Simulation summary

crystal & space group & system & functional & remark & result \\
\hline
ordered InSe₀.₅S₀.₅ & Cm, No. 8 & +2% uniaxial strain along [010], other dimensions held & TASK & - & theoretical band gap 2.00 eV \\
WTe₂O₈ & P3̄m1, No. 164 & - & rVV10 & doubtful: the cell is unstable against strain in DFT & elastic constant C11 104.4 GPa; elastic constant C12 243.7 GPa; elastic constant C13 43.03 GPa; elastic constant C33 36.35 GPa; elastic constant C44 38.73 GPa \\
CuCo₅ & P6̄2m, No. 189 & - & HSE06 & - & formation energy 0.04 eV/atom \\
BaSrMg4 & F-43m & - & r2SCAN & - & lattice constant a 9.220 Å; density 2.731 g/cm³; mean distance to the nearest neighbour 3.446 Å \\
PbZn₄SSe₄ & R3m, No. 160 & - & AM05 & - & formation energy -0.50 eV/atom \\
ZrSn₂O₆ & P3̄1m, No. 162 & - & r2SCAN & - & density 6.411 g/cm³; mean distance to the nearest neighbour 2.074 Å; lattice constant a 5.267 Å; lattice constant c 4.579 Å; mean distance from the Sn site to its 6 nearest neighbours 2.067 Å \\
ordered ZnGe₀.₅Si₀.₅Sb₂ & I4̄2m, No. 121 & - & PBEsol & metallic, and in good metals electrons carry most of the heat; the lattice part leaves out scattering by electrons, so may be too high & lowest optical phonon at the zone centre (negative if imaginary) 48.72 cm⁻¹; mean lattice thermal conductivity at 300 K 15.03 W/(m K); lattice thermal conductivity across the c axis at 300 K 16.07 W/(m K); lattice thermal conductivity along the c axis at 300 K 12.95 W/(m K); mean lattice thermal conductivity at 300 K with a single isotope of each element 15.48 W/(m K) \\
In₂TeS₄ & C2/m, No. 12 & - & HSE06+D3 & - & theoretical smallest direct gap 1.968 eV \\
ZrPtGe₂ & P4/nmm, No. 129 & - & PBEsol & - & lowest optical phonon at the zone centre (negative if imaginary) 77.99 cm⁻¹; resistivity from phonons at 300 K (in the basal plane) 26.28 μΩ cm; resistivity from phonons at 300 K (along c) 44.97 μΩ cm; electron-phonon coupling constant λ 0.568; electrons' mean free path at 300 K 5.213 nm \\
Zr₄AuCu & Cmmm, No. 65 & - & PBEsol & - & volume 19.7 Å³/atom \\
Na₂H₂ClF₃ & Pm, No. 6 & - & r2SCAN+D3(BJ)-ATM & - & mean electronic relative permittivity 1.938; long-wavelength refractive index (mean over directions) 1.392 \\
Ta₂WZrC₄ & Cmmm, No. 65 & - & MACE-MPA-0 (machine-learned potential) & - & lowest optical phonon at the zone centre (negative if imaginary) 60.05 cm⁻¹ \\
Zr₅Ni₃ & P4/mmm, No. 123 & on the lattice of Ti5Ni3 & WC & - & density of states within about 0.2 eV of the Fermi level 0.827 states/eV per atom \\
RbSnSb & R3m, No. 160 & - & HSE12 & - & theoretical smallest direct gap 0.952 eV \\
NbNiSi & I4/mmm & - & PBEsol & - & volume 13.3 Å³/atom \\
Ta₂WCo & Fm3̄m, No. 225 & - & SevenNet-0 (machine-learned potential) & - & lowest optical phonon at the zone centre (negative if imaginary) 17.87 cm⁻¹ \\
ordered CsLiSe₀.₅Te₀.₅ & P4mm, No. 99 & - & r2SCAN & doubtful & mean electron effective mass 0.63 m_e \\
ordered Ta₀.₅Nb₀.₅Pd₂ & C2/m, No. 12 & - & PET-MAD-S 1.6 (machine-learned potential) & - & highest zone-centre vibration of the computed cell 235.9 cm⁻¹; energy of mixing from TaPd2 and NbPd2 in the Immm structure 0.391 meV/atom \\
Na₂MgZrS₄ & P2/m, No. 10 & - & DSH & - & theoretical smallest direct gap 2.611 eV \\
CoNi₅ & Cmmm, No. 65 & - & r2SCAN & - & net magnetic moment 0.93 μB/atom \\
Li₂TlAsO₄ & I4̄2m, No. 121 & - & SevenNet-0 (machine-learned potential) & - & bulk modulus 44 GPa \\
Zn₂Ga₂Sn₂BiSb₅ & C2, No. 5 & - & PET-OMat-S (machine-learned potential) & - & bulk modulus 40 GPa \\
ZnIn₃AsSe₄ & P1, No. 1 & - & SCAN+rVV10 & - & formation energy -0.59 eV/atom \\
CsCa₄As₃ & P4/mmm, No. 123 & - & SCAN+rVV10 & - & hole mass (harmonic mean over directions) 0.450 m_e \\
BeCdGeS₃O & P1, No. 1 & - & r2SCAN+D3(BJ) & - & mean electron effective mass 0.26 m_e \\
Zr₂NbCo₂ & Immm, No. 71 & +3.6% biaxial strain in the (001) plane, other dimensions held & OFR2 & - & density of states within about 0.2 eV of the Fermi level 0.944 states/eV per atom \\
GdOH & P4/nmm & - & TASK & - & mean electron effective mass 0.40 m_e \\
ZnIn₄N₄S & R3m, No. 160 & -1% biaxial strain in the (0001) plane & r2SCAN & - & energy relative to the unstrained cell 2.639 meV/atom; mean in-plane stress, positive in tension -2.622 GPa \\
SrRuIrO₆ & P312, No. 149 & - & optB88-vdW & - & net magnetic moment 0.11 μB/atom \\
Hf2PtTe6 & P-3m1 & - & HSE06+D3(BJ) & - & theoretical band gap 0.00 eV \\
BaSrCaFeO₅ & Imm2, No. 44 & - & r2SCAN+rVV10 & - & net magnetic moment 0.30 μB/atom \\
Zr2NbCo6Sn3 & Immm & - & PBEsol & - & bulk modulus 179 GPa \\